[HSE06 (partly with r2SCAN force constants) + T-matrix and Boltzmann transport] wurtzite ZnO in P63mc, Pt on Zn's site, charge -1, 1 unpaired electron, Pt relaxed off the site, no free-carrier scattering, 1e20 defects/cm³ (remark: the same calculation in r2SCAN missed its lab check on dopants that give free carriers; the defect's scattering is probably a little low; leaves out scattering by the defect's spin or reorientation; the longest shear waves are probably too slow): ⟨τph-def⁻¹⟩ at 0.5 THz = 0.15 ns⁻¹, ⟨τph-def⁻¹⟩ at 1 THz = 7.0 ns⁻¹
[DD-RSH-CAM] Si2CN4 in Aea2, Pb on C's site (remark: a lower state may be missing; a further charge may be stable; the carriers may be the host's own; a charge may not be stable): minimum stable charge state = -4 e
[HSE06] Ga on As's site near the interface of Al2O3 on cation-terminated In0.5Ga0.5As(001), 5.0 Å into the In0.5Ga0.5As from interface 1, the upper cation-terminated (001) face of In0.5Ga0.5As against Al2O3, at a site bonded to 2 Ga + 2 In (remark: one site in one model; shallow levels aren't counted): lowest-energy charge state with the Fermi level at the In0.5Ga0.5As valence band edge = 0.00 e, stable charge q at the In0.5Ga0.5As conduction-band edge Fermi level position = -1 e
[TASK on r2SCAN+rVV10 geometries] F-doped 2H-MoTe2 (P63/mmc, 6.25% of Te sites substituted, 1.6×10²¹ cm⁻³), bulk layered crystal, periodic neutral dopants, undoped r2SCAN+rVV10 lattice, site symmetry 3m, no SOC (remark: not checked against measurements; another form is close in energy, and other methods may prefer it; the conduction band edge is ill-defined): doping-induced shift of the lowest sublevel of the split conduction band edge (majority spin) = -1.416 eV, percentage spectral weight in the lowest-lying majority-spin level of the split conduction band bottom = 11 %, 2nd-lowest majority-spin CBM sublevel shift (doped minus undoped) = 0.133 eV, majority-spin spectral weight of the second-lowest level of the split bottom of the conduction band = 49 %, doping-induced shift of the third-lowest level into which the conduction band edge splits, majority spin = 0.406 eV, share of spectral weight in the third-lowest sublevel of the split CBM, majority spin = 16 %